* Sc2Ge2Se5 [Cm], (010) surface, 8.2 Å film: r2SCAN+SOC (remark: doubtful: it includes the strain energy of another functional's geometry) surface energy 0.3 J/m²
* pyrite-type PdN₂, (001) surface, 7.3 Å slab: DFT (PBEsol) (remark: doubtful: the cells may differ in a second way, such as a distortion that only some of them made, so their differences needn't come from the stated change) surface energy -0.6 J/m²